Computed values

r2SCAN+rVV10 run on C11H12Br2N2Pd [P-1] finished: electrons per atom (filled shells, N 2p) = 3.3, band centre from the valence band top (filled shells, N 2p) = -5.37 eV, electrons per atom (filled shells, H 1s) = 0.6, band centre from the valence band top (filled shells, H 1s) = -6.15 eV, electrons per atom (filled shells, Pd 4d) = 8.8, band centre from the valence band top (filled shells, Pd 4d) = -1.60 eV
r²SCAN run on Nb6MnIn [Pm-3] finished: electrons per atom (filled shells, Nb 4d) = 4.3, band centre from the Fermi level (filled shells, Nb 4d) = -1.94 eV, electrons per atom (filled shells, Mn 3d) = 5.5, band centre from the Fermi level (filled shells, Mn 3d) = -2.80 eV, electrons per atom (filled shells, In 5s) = 1.0, band centre from the Fermi level (filled shells, In 5s) = -6.75 eV